Computed values

Task: estimate the HSE06 hybrid DFT result for a Bi-for-Mn substitution in MnZn2WO6 [No. 146] (1 of 4 replaced) (remark: not the ground state).
Answer: calculated width of the largest electronic gap close to EF 1.728 eV, calculated electronic gap between occupied and empty levels 0.408 eV, total spin magnetic moment of the cell 14 Bohr magnetons and highest spin moment of any atom 4.551 Bohr magnetons

Task: estimate the HSEsol+SOC result for the (11-20) facet of InGa3PAs3 [No. 160] (6.1-Å-thick slab).
Answer: calculated minimum vertical band gap 1.165 eV

Task: estimate the PET-OMAD-S (machine-learned potential) result for Tl7InTe4 [No. 156].
Answer: shear modulus (VRH average) 10.67 GPa, VRH-averaged elastic modulus E 27.62 GPa, highest Gamma-point phonon wavenumber of the calculated cell 112.7 cm-1, mixing energy relative to In2Te and Tl2Te in the P-3m1 structure 2.193 meV per atom, Poisson's ratio νH in the Hill approximation 0.295 and aggregate compressional wave velocity VP 2.061 km s⁻¹

Task: estimate the HSE12s result for Ti2CrIr [No. 123].
Answer: D(E) averaged from about 0.4 eV below to about 0.4 eV above EF 0.566 states/eV per atom

Task: estimate the r2SCAN+SOC result for the (110) facet of RuCuAl2 [No. 225] (6.3-Å-thick slab).
Answer: D(E) averaged from about 0.2 eV below to about 0.2 eV above EF 0.411 states/eV per atom

Q: What does HSE06 hybrid DFT give for Sr2HfSe4 [No. 11]?
A: The calculated density is 5.123 g/cm³, the ⟨dNN⟩ is 2.662 Å, the length of lattice vector a is 7.272 Å, the b-axis lattice constant is 7.275 Å, the lattice constant c is 8.615 Å and the angle between the a and c axes of the conventional cell is 107.8 degrees.

Task: estimate the HSE06 hybrid DFT result for the (0001) facet of Y2Pt6P [No. 166] (5.7-Å-thick slab) (remark: doubtful).
Answer: WF 4.94 eV

Task: estimate the optB88-vdW result for the (100) facet of LaNiRuGe2 [No. 119] (10.2-Å-thick slab).
Answer: D(E) averaged from about 0.2 eV below to about 0.2 eV above EF 0.469 states/eV per atom

Task: estimate the HSE06 hybrid DFT result for Ta2Nb2MoP5 [No. 187].
Answer: D(E) averaged from about 0.4 eV below to about 0.4 eV above EF 0.233 states/eV per atom

Task: estimate the HSE06 hybrid DFT result for the (001) facet of LaRh4In6 [No. 121] (14.9-Å-thick slab).
Answer: WF 4.01 eV

Q: What does rVV10 give for a 2D form of La2SeF2Cl2 [No. 166] (thickness 1 layer)?
A: The energy of cleavage is 0.27 J m⁻².

Task: estimate the r2SCAN+rVV10 result for the (010) facet of MnCr2TaO8 [No. 65] (9.6-Å-thick slab) (remark: not the ground state; doubtful: it includes the strain energy of another functional's geometry).
Answer: specific surface energy 1.20 J m⁻²

Q: What does r2SCAN meta-GGA give for a neutral In monovacancy (site 3 of 3) in In5GaP6 [No. 21] (pure-element reservoirs, 24-atom supercell)?
A: The formation energy is 4.57 eV.

Q: What does r2SCAN+D3(BJ)-ATM give for neutral antisite Au on the As sublattice in K2AuAsS4 [No. 11] (pure-element reservoirs, 32-atom supercell) (remark: doubtful: it includes the strain energy of another functional's geometry)?
A: The formation energy is 3.64 eV.

Q: What does r2SCAN meta-GGA give for Ir3NiSi2 [No. 26]?
A: The D(E) averaged from about 0.4 eV below to about 0.4 eV above EF is 0.547 states/eV per atom.

Task: estimate the DFT (PBEsol) result for In substituting for Ge in MnGaGe [P4/nmm] (1 in 8) (remark: doubtful).
Answer: total spin magnetic moment of the cell 14.64 Bohr magnetons